{"compound": "hydrogen-free a-SiOC containing 9 at.% carbon (Si42C10O64 cell)", "system": "one Ne atom, TS geometry, bottleneck site of one supercell, within a ring formed by 10 Si, 1 C and 9 O atoms, centred 2.34 Å from the closest atom of the undistorted network, shortest contact Ne···O = 2.43 Å", "method": "r²SCAN+rVV10", "remark": "the glass is a bond-switching model", "net atomic charge on Ne (Bader) [e]": -0.02, "Δr_max of the host atoms [Å]": 0.10, "strain energy of the glass network [eV]": 0.04}
{"compound": "non-crystalline SiO2 of normal mass density from a bond-switching simulation", "system": "one Ne atom, most stable site in a single supercell, center 3.11 Å from the nearest unperturbed host atom, shortest guest–host distance d(Ne–O) = 3.11 Å, static", "method": "r²SCAN+rVV10", "remark": "the glass is a bond-switching model", "net atomic charge on Ne (Bader) [e]": -0.01, "Δr_max of the host atoms [Å]": 0.01, "strain energy of the glass network [eV]": 0.00}
{"compound": "amorphous HfSiO4", "system": "one Ne atom, at one cell's bottleneck, in a ring of 2 Hf, 4 Si and 6 O atoms, centred 1.85 Å from the nearest atom of the undisturbed glass, closest contact Ne to O 2.29 Å, at the transition state", "method": "r²SCAN+rVV10", "remark": "a learned potential made the glass", "net atomic charge on Ne (Bader) [e]": -0.04, "Δr_max of the host atoms [Å]": 0.45, "strain energy of the glass network [eV]": 0.35}